First-principles data

According to PBEsol, SnAg2Cd (Fm-3m) has a formation energy from the elements of 0.0 eV/atom.
At the r2SCAN+D3(BJ) level, Re2S2SeTe (P3m1) shows a formation energy from the elements of -0.2 eV/atom.
According to LDA, CuInO (Pma2) (remark: doubtful: it includes the strain energy of another functional's geometry) has a formation energy from the elements of -0.5 eV/atom.
At the PBE level, Ba3Pb3Nb4S16 (C2/m) (remark: doubtful: it includes the strain energy of another functional's geometry) shows a formation energy from the elements of -1.0 eV/atom.
According to PBE, BiIn3Au8 (P-6m2) has a formation energy from the elements of 0.0 eV/atom.
According to PBE+D3, GaLuO3 (Cm) (remark: doubtful: it includes the strain energy of another functional's geometry) has a formation energy from the elements of -2.6 eV/atom.
According to revPBE+D3(BJ), willemite-II Si3N4 (remark: doubtful: it includes the strain energy of another functional's geometry) has a formation energy from the elements of -1.1 eV/atom. In the lab, Si3N4 (β, P63) shows a formation enthalpy of -852 kJ/mol.
At the PBE level, Al4CoLa (Pmma) shows a formation energy from the elements of -0.5 eV/atom.